According to HSE06, a (110)-oriented surface of tetragonal Mg<sub>5</sub>Rh<sub>4</sub>Pt (P4/mmm, No. 123) (slab thickness = 8.7 Å) (remark: doubtful: it includes the strain energy of another functional's geometry) has a surface formation energy of 1.6 J/m^2.

At the vdW-DF2 level, orthorhombic K<sub>2</sub>Ni<sub>3</sub>Se<sub>4</sub> (Fddd, No. 70) (remark: doubtful: it includes the strain energy of another functional's geometry) shows a ΔH<sub>f</sub> of -0.6 eV per atom.

At the r²SCAN+D3(BJ) level, Zr2TaSe6 (R-3) shows a ΔH<sub>f</sub> of -1.3 eV per atom.

According to r²SCAN, Ga<sub>Ge</sub> in trigonal Ba<sub>2</sub>Mg<sub>6</sub>Ge<sub>3</sub> (P31m, No. 157) (sublattice concentration 1/9) has a lattice constant a of 8.510 Å, a lattice parameter c of 4.638 Å, an average bond length at the dopant site (5 nearest neighbors) of 2.811 Å and a relative change in volume per atom of 0.521 %.

At the MVS level, tetragonal Cu<sub>3</sub>PS<sub>4</sub> (I-42m, No. 121) shows a calculated widest DOS gap near the Fermi level E<sub>F</sub> of 1.485 eV and a calculated E<sub>gap</sub> (HOMO-LUMO) of 1.485 eV.

According to TM, the (11-20) surface of CaLaPd4Ga2 (P-6m2) (4.4 Å film) has a calculated bandgap energy of 0.0 eV.

At the MACE-MPA-0 (machine-learned potential) level, a (110)-oriented surface of cubic MgScPtAu (F-43m, No. 216) (slab thickness = 6.9 Å) shows a surface formation energy of 1.0 J/m^2.

According to PET-OMAD-S (machine-learned potential), Hf<sub>Sc</sub> in rhombohedral Sc<sub>2</sub>PBi (R-3m, No. 166) (sublattice concentration 1/14) has an energy of substitution of 0.7 eV.